Computed values

With HSE06, we obtain for the F–Y complex (F_O–Y_Zr) in baddeleyite (ZrO2) (charge -1, spin 1/2, on the O site with 3 Zr at a mean 2.09 Å, about C1 symmetry, nucleus: Zr with 7 O at 2.05 to 2.29 Å, 5.71 Å from the atom with the most spin) (remark: hardly checked against measurements for such a metal; the orbital term is left out, and may be large; the isotropic part lacks core polarization) an axial ⁹¹Zr hyperfine coupling b (A∥ = a + 2b) of 0.45 MHz.
With HSE06 on r²SCAN geometries, we obtain for an O atom (bonded to 1 In, 1 Ga and 2 Zn at 1.98 to 2.22 Å) in a-In–Ga–Zn–O with cation ratio In:Ga:Zn = 1:1:4 (non-defective cell, melt-quench realization 6) (remark: such values missed their lab check; a learned potential made the glass) a quadrupole coupling C_Q of ¹⁷O of 1.69 MHz.
Calculations on the band of the bend of CH bonded to two C and two Co (the lower in wavenumber of 2 such; one mode per cell) at the reacting site after the step aniline → NHPh* + H* (aniline dissociates at a bond to H) on uncovered (0001) face of cobalt (supercell cross-section 0.8 nm²) with r²SCAN+rVV10 (remark: such values missed their lab check in r2SCAN+rVV10; the product may have lower forms) yield a harmonic wavenumber of 861 cm-1.
With HSE06 on r²SCAN geometries, we obtain for a recoiling O atom in HfO2 (monoclinic baddeleyite structure, axes a < b < c, β = 99°, bonded to 3 Hf, 192-atom cell at 0 K, kicked about 3° off [-100], 59° from pointing at a bonded neighbour, on a line that passes 1.0 Å from the Hf atom 3.4 Å ahead, one trajectory after a recoil of 42.8 eV) (remark: not checked against measurements) an energy stored in the relaxed damage of 5.04 eV.